crystal & functional & remark & adsorption energy relative to the free atom (negative = bound) [eV] \\
\hline
a single Cu adatom on one layer of pseudomorphic W on Ru(0001) & r2SCAN+rVV10 & this method missed its lab check on metal adatoms; the added element's arrangement is assumed & -4.122 \\
a single Au adatom on Au(111) under 1.5% of biaxial tension & PBEsol & the same calculation in r2SCAN+rVV10 missed its lab check on metal adatoms & -2.995 \\
isolated Ru adatom on W(110) with 25% Mo in the top layer & RPBE & the same calculation in r2SCAN+rVV10 missed its lab check on metal adatoms; the added element's arrangement is assumed & -6.190 \\
adsorbed Al monomer on Cu(111) stretched biaxially by 1.5% & RPBE & the same calculation in r2SCAN+rVV10 missed its lab check on metal adatoms & -2.643 \\
isolated Ru adatom on Ta(110) with 25% Ti in the top layer & r2SCAN+rVV10 & this method missed its lab check on metal adatoms; the slab's magnetism may be an artefact; the added element's arrangement is assumed & -6.933 \\
single Rh adatom on clean TiC(100) & r2SCAN+rVV10 & this method missed its lab check on metal adatoms & -4.131 \\
single Mo adatom on Mo(110), with half a layer of O in threefold hollows (2×1) & RPBE & the same calculation in r2SCAN+rVV10 missed its lab check on metal adatoms; a lower site may have been missed; the adatom is metastable, as it's lower once it enters or rearranges the surface & -3.316 \\
lone O ad-atom on Ir(111) & RPBE & not checked against measurements & -4.295 \\